First-principles data

Mg$_{4}$SiS$_{6}$ (space group Cc) by r2SCAN meta-GGA => density 2.22 g/cm³, energy above competing phases 44 meV/atom, cohesive energy 4.07 eV/atom